Calculated properties

* dried amorphous SiO$_{2}$ surface with strained, exposed Si and a free OH density of 1.4 nm⁻², Si atom (in C2H8NSi; bonded to 2 H and N, and to O of the surface) of reacted SiH3(NMe2) (split into C2H8NSi (on O) and H (on Si)), coverage = 0.69/nm2: PBEsol ΔSCF on r2SCAN+rVV10 geometries (remark: its lab check passed, but had no case like this; one small patch, and a learned potential made the glass; the surface is metastable, as it has a lower form; other products may be lower) Si 2p3/2 BE (vs. E$_{vac}$ of the adsorbate-free surface, one-point calibration to experiment) 107.18 eV, Si 2p3/2 chemical shift referenced to the substrate's own Si 2p3/2 line -1.39 eV
* thermal ALD of Ni$_{2}$Si on Ni-terminated δ-Ni$_{2}$Si(100) (b < a < c setting) using a Ni(PF$_{3}$)$_{4}$/SiCl$_{4}$/H$_{2}$ pulse sequence, doses: 10 Pa for 2 s then 100 Pa for 10 s then 100 Pa for 10 s, with 5 s purges: a mean-field microkinetic model on r2SCAN+rVV10//rev-vdW-DF2 (worse than guessing on published processes) (remark: this model missed its lab check; growth from the precursor alone may be false; unlimited, CVD-like growth from an endless supply of gas; not yet steady) net Ni growth per cycle at 300 °C 1.4 atoms/nm², net Si growth per cycle at 300 °C 0.91 atoms/nm²
* C-type Y$_{2}$O$_{3}$, substitutional zirconium impurity at the yttrium site ($\mathrm{Zr_{Y}}$), charge 0, spin 1/2, on the Y site with 6 O at a mean 2.28 Å, about C3 symmetry, nucleus: Zr with 6 O at 2.17 to 2.25 Å, part of the defect and with the most spin: DD-PBE0 on HSE06 geometries (remark: hardly checked against measurements for such a metal; the orbital term is left out, and may be large; the isotropic part lacks core polarization) anisotropic component (A∥ − A$_{iso}$)/2 of the ⁹¹Zr hyperfine tensor -10.1 MHz
* initial complex formed between Ta(CH$_{3}$O)$_{5}$ and N$_{2}$H$_{4}$ in the gas phase before protolytic cleavage to Ta(NH$_{2}$NH)(CH$_{3}$O)$_{4}$ and CH$_{3}$OH, spin-zero state: ωB97X-D3(BJ) d(Ta–O) for the bond broken by the reaction 1.99 Å, Mayer bond order for the tantalum–oxygen bond that undergoes cleavage in the reaction 0.88, d(H–N) for the bond broken by the reaction 1.02 Å, Mayer bond order for the hydrogen–nitrogen bond that undergoes cleavage in the reaction 0.97, r_Ta–N (bond formed during the reaction) 2.38 Å, MBO of the Ta–N bond that forms in the reaction 0.43
* Al(N(CH3)2)3 adsorbed on Al-terminated θ-CuAl2(001) precovered with 2.2 acac per nm², 1.83 nm² cell, acac: acetylacetonate: rev-vdW-DF2 (remark: the surface itself rearranges; the layer rearranges into a higher form than its reference, and a lower one may exist; the layer has a lower arrangement that the search missed) d$_{min}$(Al_ads-Al_surf) 2.61 Å, smallest bond length between N of the adsorbate and Al of the surface 2.03 Å, longest Al-N bond length in the adsorbate 1.96 Å, longest C-N bond length in the adsorbate 1.48 Å
* in-plane Se_S + V_S pair in a suspended 2H-WS$_{2}$ monolayer: HSE06 (remark: a lower bound, as the guest's own compounds aren't counted; not checked against measurements) ΔH$_{f}$(q = 0), W-rich, Se referenced to its elemental solid 0.70 eV, ΔH$_{f}$(q = 0), S-rich, Se referenced to its elemental solid 3.44 eV
* RhSi (Pnma), free-standing 0.84 nm diameter [001] nanowire, 26 atoms per repeat, as Rh13Si13, 300 K, current along the wire: PBEsol on rescaled r2SCAN geometries (remark: not checked against measurements; partly reconstructed from the ideal cut) ballistic Landauer conductance 4.07 G₀, G$_{ballistic}$/A 0.571 ×10¹⁵ S/m², ballistic conductance per unit area relative to bulk 2.38, bulk-normalized conductivity (CRTA, same τ as bulk) 1.87
* ferroelectric LiTaO$_{3}$, substitutional platinum impurity at the lithium site ($\mathrm{Pt_{Li}}$): HSE06 (remark: spin-orbit coupling matters here, and is left out; less sure for a partly filled d or f shell; a charge may not be stable; the carriers may be the host's own; the host's gap is unsure) E(5+/4+) - E$_{VBM}$ 0.38 eV, E$_{CBM}$ - E(5+/4+) 5.05 eV
* indium gallium zinc oxide InGaZnO$_{4}$ (P2/m), substitutional tungsten impurity at the gallium site ($\mathrm{W_{Ga}}$), Ga and Zn ordered in rows, charge +2, spin 1/2, about Cs symmetry, nucleus: Zn with 4 O at 1.92 to 2.06 Å, 3.3 Å from the atom with the most spin, mean of 2 alike: DD-PBE0 on HSE06 geometries (remark: sensitive to the k-mesh) eQV_zz/h (⁶⁷Zn) 14.4 MHz, Voronoi atomic spin population ρ 0.001 electrons
* amorphous Ga-Zn-O with Ga:Zn = 1:2, O atom (bonded to 1 Ga and 3 Zn; 2.82 Å from the defect) (the higher in coupling of 2 such) at an O vacancy (charge 0; the missing O was bonded to 4 Zn; nearest metals Zn at 1.5 Å, Zn at 1.6 Å, Zn at 1.9 Å, Zn at 2.2 Å and Zn at 3.1 Å): r2SCAN (remark: such values missed their lab check; a learned potential made the glass) ¹⁷O NMR quadrupolar coupling parameter C_Q 2.31 MHz, asymmetry η$_{Q}$ of the quadrupole coupling tensor 0.71
* intermetallic CuZn (Pm-3m), [100] tensile deformation with full transverse and shear relaxation: r2SCAN lowest vibrational frequency of a small supercell strained 3.8% in tension (rigid translations removed, imaginary shown as negative) 0.74 THz
* shorted FeCAP made of (111)-oriented Pca21 ZrO$_{2}$ and Ru(0001) electrodes, 6 cation planes thick, hcp Ru strained to fit the film, abrupt single-domain model, polarization counted from cubic fluorite, with 1/2 O removed and 1/2 N added for each outermost cation at its top interface, polarized away from the top interface: LDA on r2SCAN+rVV10 geometries (remark: the same calculation in HSE06 missed its lab check) n-type SBH (polarization away from the interface) 1.27 eV, Schottky barrier for electrons Φ$_{Bn}$ (P toward the contact) 1.54 eV, hole injection barrier at the electrode from which the polarization points away 2.50 eV, hole barrier height for polarization directed toward the interface 2.24 eV
* Mo(CO)6 adsorbed on hydroxylated bixbyite In2O3(111), with 3.4 bridging OH per nm², coverage 0.56 per nm², intact: r2SCAN+rVV10 E$_{def}$,surf 1.08 eV, distortion energy of the adsorbate, E$_{dist}$,ads 1.76 eV, interaction energy between the deformed adsorbate and the deformed surface -3.78 eV, E$_{c}$^nl contribution to E$_{ads}$ -0.57 eV
* niobium nitride NbN (Fm-3m), [211] tensile deformation with full transverse and shear relaxation: RPBE (remark: in r2SCAN the structure is unstable, or nearly so, even before it's strained) true stress at 15% tensile strain 23.9 GPa, true stress at 17.5% tensile strain 28.0 GPa, true stress at 20% tensile strain 31.3 GPa, true stress at 22.5% tensile strain 33.1 GPa, true stress at 25% tensile strain 32.6 GPa, true stress at 27.5% tensile strain 28.5 GPa
* SiH$_{2}$Cl$_{2}$ on a c(2×2)-Cl/Cu(100) surface with half a monolayer of Cl in the fourfold hollows, molecularly adsorbed at 0.99 per nm²: vdW-DF2 (remark: not checked against measurements) adsorption energy, negative when adsorption is favourable -0.33 eV
* intermetallic CaCuSn (Imm2), r2SCAN-optimized geometry with lattice parameters a < c < b: r2SCAN + SOC v$_{F}$ (Fermi-surface average) 5.36 ×10⁵ m/s
* reaction N2H4* → 2 NH2* on Ir(111) precovered with 1.9 hfac per nm², 1.61 nm² cell, hfac: hexafluoroacetylacetonate: harmonic transition-state theory on RPBE//rev-vdW-DF2 (remark: the barrier may be too low, as DFT didn't follow the whole path) log10 k$_{fwd}$ (s⁻¹) at 200 °C 10.2, log10 k$_{fwd}$ (s⁻¹) at 300 °C 10.8, log10 k$_{fwd}$ (s⁻¹) at 400 °C 11.2
* AbC AcB-stacked antiparallel bilayer ZnCl$_{2}$ of CdI$_{2}$ type, stacking notation starts at the bottom, capitals mark anions: LDA (remark: not checked against measurements) calculated E$_{g}$ 4.45 eV
* amorphous Ga-Zn-O with Ga:Zn = 5:1, Ga atom (neighbours O at 1.80, 1.83, 1.85 and 1.86 Å; nearest metal Ga at 3.12 Å; 4.22 Å from the defect) at an O vacancy holding one H (charge 0; as H on metal; the missing O was bonded to 3 Ga and 1 Zn; nearest metals Ga at 1.6 Å, Ga at 1.9 Å, Ga at 2.0 Å, Zn at 2.6 Å and Ga at 3.5 Å): r2SCAN (remark: a learned potential made the glass; this form is never the stable one in HSE06) integrated s spin density within the atom's PAW sphere 0.005 electrons, α minus β p-electron population in the atom's PAW sphere 0.004 electrons, net spin of d character in the atom's projector augmented-wave sphere 0.001 electrons
* Ge(100)-(2×1) with every dimer capped by one OH and one H, the OH groups aligned on one side of the row, C atom (in C5H2F6O2; bonded to H and 2 C) of reacted hexafluoroacetylacetone (enol) (turned into C5H3F6O3 (with OH from the slab, on Ge)), coverage = 0.78/nm2: r2SCAN ΔSCF on r2SCAN+rVV10 geometries (remark: its lab check passed, but had no case like this; other products may be lower) C 1s BE (vs. E$_{vac}$ of the adsorbate-free surface, one-point calibration to experiment) 289.48 eV
* monoclinic ZrO$_{2}$, defect pair of a substitutional aluminum impurity at the zirconium site and a substitutional chlorine impurity at the oxygen site ($\mathrm{Al_{Zr}}$–$\mathrm{Cl_{O}}$), charge state 0, at the O site coordinated by 3 Zr at 2.05–2.16 Å: r2SCAN (remark: such values missed their lab check) O 1s XPS binding energy shift from the pristine host (initial-state approximation, one atom 3.6 Å away from the defect center) 0.00 eV, O 1s XPS binding energy shift from the pristine host (initial-state approximation, one atom 3.8 Å away from the defect center) -0.05 eV, O 1s XPS binding energy shift from the pristine host (initial-state approximation, one atom 3.9 Å away from the defect center) 0.10 eV, O 1s XPS binding energy shift from the pristine host (initial-state approximation, one atom 4.0 Å away from the defect center) 0.03 eV, O 1s XPS binding energy shift from the pristine host (initial-state approximation, one atom 5.1 Å away from the defect center) 0.20 eV, O 1s XPS binding energy shift from the pristine host (initial-state approximation, one atom 5.3 Å away from the defect center) 0.21 eV
* thermal ALD, film: Mo$_{3}$Si, starting surface: Mo$_{3}$Si(110), Si-terminated, pulse sequence: MoOCl$_{4}$, SiHCl$_{3}$, H$_{2}$, doses: 10 Pa for 2 s then 100 Pa for 10 s then 100 Pa for 10 s, with 5 s purges: a mean-field microkinetic model on optB88-vdW//rev-vdW-DF2 (worse than guessing on published processes) (remark: this model missed its lab check; some by-products' volatility is assumed; saturation is unsure, as dense layers rebuild the surface; etching; that may be false, as this functional puts deposition too far uphill; the amount may depend on the film's assumed reach; etching may be this functional's error) net Mo growth per cycle at 400 °C -0.18 atoms/nm², net Si growth per cycle at 400 °C -0.059 atoms/nm²
* nickel silicide NiSi (Pnma), hafnium diffusion via vacancies, substitutional on the Ni site, paired with a Ni vacancy, b < a < c setting: r2SCAN Bader atomic charge of hafnium in the transition-state configuration 1.47 e, magnetic moment of Hf at the transition state 0 μB, V$_{rel}$ (saddle point) 13.3 Å3, minimum Hf-Si distance at the transition state 2.51 Å, minimum Hf-Ni distance at the transition state 2.64 Å
* reaction Al(CH3CH(CH2)CH3)(Me-amd)* → Al(CH3CH(CH2)CH3)* + Me-amd* on Al-terminated NiAl(100), Me-amd: N,N'-dimethylacetamidinate: harmonic transition-state theory on r2SCAN+rVV10//rev-vdW-DF2 (remark: the same calculation in rev-vdW-DF2 missed its lab check on barriers; DFT didn't follow the whole path) log10 k$_{fwd}$ (s⁻¹) at 200 °C 3.8, log10 k$_{fwd}$ (s⁻¹) at 300 °C 5.4, log10 k$_{fwd}$ (s⁻¹) at 400 °C 6.6, log10 of the reverse rate coefficient in s⁻¹ per surface site at 300 °C, for unit coverages of the reacting species 4.2
* amorphous In-Ga-Zn-O (In:Ga:Zn = 1:2:1), O atom (bonded to 3 Ga at 1.85 to 1.93 Å), no defects, quench #5: r2SCAN with semicore states (remark: such values missed their lab check; a learned potential made the glass) ¹⁷O NMR quadrupolar coupling parameter C_Q 4.50 MHz
* zinc-blende Si$_{0.5}$Ge$_{0.5}$, defect pair of a substitutional gallium impurity at the silicon site and the hydrogen interstitial ($\mathrm{Ga_{Si}}$–$\mathrm{H_{i}}$), ordered compound, not a random alloy, M$_{tot}$(q = -1) = 1 μB, M$_{tot}$(q = -2) = 0 μB, q = -1 in a local, not global, energy minimum: HISS (remark: one charge is never the lowest (negative U); the pair isn't bound at some charges; other motions may carry the capture; such barriers missed their lab check, and real ones can be far lower) Marcus barrier for valence-band hole capture by the -2 charge state 0.25 eV
* α-Al$_{2}$O$_{3}$ (R-3c), defect pair of a substitutional silicon impurity at the aluminum site and a substitutional silicon impurity at the aluminum site ($\mathrm{Si_{Al}}$–$\mathrm{Si_{Al}}$), charge +1, spin 1/2, about C1 symmetry, nucleus: Si with 6 O at 1.70 to 1.89 Å, part of the defect, 3.77 Å from the atom with the most spin: r2SCAN on HSE06 geometries (remark: this charge is never the stable one; the isotropic part lacks core polarization) ²⁹Si a$_{iso}$ -32.7 MHz, anisotropic ²⁹Si hyperfine constant b (A∥ = a + 2b) -1.23 MHz
* reaction Ru(tmm)* → Ru* + tmm* on Al/Ru-terminated RuAl(110), tmm: trimethylenemethane: harmonic transition-state theory on optB88-vdW//rev-vdW-DF2 (remark: the same calculation in rev-vdW-DF2 missed its lab check on barriers) log10 k$_{fwd}$ (s⁻¹) at 200 °C 4.1, log10 k$_{fwd}$ (s⁻¹) at 300 °C 5.7, log10 k$_{fwd}$ (s⁻¹) at 400 °C 6.8, log10 of the reverse rate coefficient in s⁻¹ per surface site at 300 °C, for unit coverages of the reacting species 8.9
* aminated monoclinic HfO2(001), with 3.8 bridging NH2 and 3.8 bridging OH per nm², band of the wag of NH2 bonded to two Hf (mixed with the twist of NH2 bonded to two Hf; 3 modes per cell) at the reacting site before the step N-H* + HfCl4 → N-HfCl3* + HCl, 1.1 nm² cell: rev-vdW-DF2 (remark: not checked against measurements) infrared intensity per cell for polarization perpendicular to the surface 3.0 km/mol
* formation of RuCl2(CO)2* and CO* from RuCl2(CO)3* on the (0001) facet of Ru already carrying 7.9 CO* per nm², lateral cell area: 1.02 nm²: harmonic transition-state theory on r2SCAN+rVV10//rev-vdW-DF2 (remark: the same calculation in rev-vdW-DF2 missed its lab check on clean surfaces' barriers; may be too fast, as any rise to the separated fragments isn't counted) log10 k$_{fwd}$ (s⁻¹) at 200 °C 8.9, log10 k$_{fwd}$ (s⁻¹) at 300 °C 9.6, log10 k$_{fwd}$ (s⁻¹) at 400 °C 10.0, log10(reaction probability per collision from the gas) at 300 °C, site blocking by the layer ignored 0.0
* CH$_{4}$ adsorbed on the clean NiO(100) surface, molecularly adsorbed at 0.73 per nm²: HSE06-D3//r2SCAN+rVV10 (remark: not checked against measurements; no Hubbard U) adsorption energy, negative when adsorption is favourable -0.24 eV
* Mg3CdTe4 (P-43m), interstitial B, an ordered alloy: HSE06 (remark: a lower state may be missing; a further charge may be stable; this method missed its lab check) most positive stable charge 3 e, lowest thermodynamically stable charge state -1 e